When a substitutional Au impurity at the Pt site (Au_Pt) in C15 CaPt₂ in Fd3̄m, no. 227 (doped with 25% gold) is calculated with TPSS, the density of states within about 0.4 eV of the Fermi level is 0.520 states/eV per atom. We ran LAK on cubic Laves phase SrPd2 in Fd-3m and found that its density of states within about 0.4 eV of the Fermi level is 0.383 states/eV per atom.